Calculated properties

Formula & Symmetry & Method & V/N [A^3/atom] \\
\hline
Ga4Pt3Pd & R3 & r²SCAN & 14.8 \\